First-principles data

HSE03 predicts that the (100) face of tetragonal palladium zinc silicide (Pd₆ZnSi) (I4/mmm) (slab thickness = 4.0 Å) has a work function Φ of 4.94 eV.
SCAN+rVV10 predicts that a neutral Sb-site vacancy (V_Sb) (next to 4 In) in trigonal InAl₂As₂Sb (P3m1) (48-atom supercell, referenced to the pure elements) (remark: doubtful: it includes the strain energy of another functional's geometry) has a defect formation energy of 0.60 eV.
r2SCAN+SOC predicts that orthorhombic tungsten rhodium boride (W₃RhB₃) (Cmcm) has a density of states within about 0.4 eV of the Fermi energy of 0.380 states/eV per atom.
GGA-PBEsol predicts that BaSr2Fe2Si4O14 (C2) (remark: doubtful: the gap is so narrow that the bands may be crossed or inverted) has a calculated energy gap of 0.06 eV.
BEEF-vdW gives a Sc dopant on a Hf site (Sc_Hf) in rhombohedral hafnium zirconium carbide (Hf₃ZrC₂) (R3̄m) (sublattice concentration 1/12) (remark: doubtful: it includes the strain energy of another functional's geometry) an energy of substitution of 0.27 eV.
r²SCAN predicts that tetragonal titanium platinum phosphide (TiPt₅P) (P4/mmm) has a unit-cell edge length a of 3.933 angstrom and a c of 6.879 angstrom.
GGA-PBEsol gives orthorhombic V-Mo compound VMo₃ (Immm) a lowest optical phonon frequency at Γ (imaginary shown as negative) of 188.0 cm⁻¹.
HSE gives monoclinic barium silver indium phosphide (BaAgInP₂) (C2/m) a calculated lowest direct band-gap energy E_dir of 0.798 eV.
GGA-PBEsol predicts that monoclinic Rb₂Ga₂As₂O (C2/m) has a VRH shear modulus G of 21.79 GPa, an aggregate Young's modulus Y (VRH) of 53.42 GPa, a highest Γ-point phonon frequency of the simulation cell of 613.8 cm⁻¹, a Voigt-Reuss-Hill Poisson ratio ν_VRH of 0.226, a polycrystalline longitudinal elastic wave velocity vl of 3.615 km s⁻¹ and a transverse acoustic velocity vT in polycrystalline form of 2.152 km s⁻¹.
GGA-PBEsol predicts that tetragonal strontium gold phosphide (SrAuP) (I4̄m2) has a density of states within about 0.4 eV of the Fermi energy of 0.232 states/eV per atom.
r2SCAN+rVV10 gives a Pb dopant on a Sb site (Pb_Sb) in trigonal zirconium vanadium antimonide (Zr₆VSb₂) (P31m) (sublattice concentration 1/6) an energy of substitution of 1.28 eV.
PET-OMat-S (machine-learned potential) gives Co substituting for Fe (12-fold site) in Fe5GaP (P4/mmm) (1 in 20) an energy of substitution of 0.11 eV.